Simulation summary

[r2SCAN meta-GGA] La₆PAs₅(010) surface (No. 12), film thickness 12.9 Å: electron affinity = 3.4 eV
[DFT (PBEsol)] W₂MoAl₈ (No. 12), substitutional Hg on the Al site (Hg_Al) (next to 7 Al and 5 W), 1 out of 24: substitution energy = 1.8 eV
[DFT (PBEsol)] TaNbC2 (I41/amd), (001) surface, 11.1 Å film: surface energy = 1.8 J/m²
[r²SCAN+D3(BJ)] Cs₂TlVSe₄(100) surface (No. 121), film thickness 4.2 Å: ionization potential = 5.2 eV